Calculated properties

## dimolybdenum carbide [Pbcn], dissolved Al, element-rich limits at μi = μi(pure element) or where a vacancy formation energy reaches zero, other compounds neglected
optB86b-vdW on r2SCAN geometries results
remark: the same calculation in r2SCAN missed its lab check
equilibrium Ea for Mo-vacancy-assisted diffusion from the ground-state site, Mo-rich: 5.27 eV
activation energy for Mo-vacancy-mediated diffusion at equilibrium under C-rich conditions, referenced to the most stable site: 4.99 eV